DFT results

ZnBeSe2 (P-4m2), (100) surface by DFT-r2SCAN => surface energy 0.47 J/m2
Y2Sb2B3N3Te6 (No. 143) by rev-vdW-DF2 => density 5.22 g/cm³, energy above competing phases 32 meV/atom
ZrPtGe (F-43m), temperature: 300 by Boltzmann equation in r2SCAN => mean lattice thermal conductivity in r2SCAN at 300 K 14.3 W/(m K), lattice thermal conductivity in its worst direction at 300 K by the Boltzmann equation in r2SCAN 14.34 W/(m K), ratio of the best direction's lattice thermal conductivity to the worst's at 300 K by the Boltzmann equation in r2SCAN 1.00, mean width of the phonons, as a share of their frequency, at 300 K by the Boltzmann equation in r2SCAN 0.45 %, share of the lattice thermal conductivity that is tunnelling between modes at 300 K by the Boltzmann equation in r2SCAN 0.64 %
BaCdPbP2 (R-3m), temperature: 600, bands: hse06, carriers: holes, doping: 19 by phonons at Γ and the response to a field (r2SCAN) => static permittivity, as AMSET was given it 19.4, polar phonon's effective energy 30 meV